DFT results

[r2SCAN] CaAu2GaAl (I-4m2): optical absorption per unit volume of a small spherical particle in water between 400 and 700 nm = 25 μm²/μm³, optical absorption per unit volume of a small spherical particle in water between 700 and 1350 nm = 4.1 μm²/μm³
[r2SCAN+rVV10] LaMgInTe3 (Cmcm): La-site Vzz = 5.08 ×10²¹ V/m², EFG asymmetry parameter η at the La site = 0.26, magnitude of the La quadrupole coupling constant = 25.3 MHz, highest NQR transition frequency for La = 5.39 MHz, Mg-site Vzz = -0.82 ×10²¹ V/m², EFG asymmetry parameter η at the Mg site = 0.06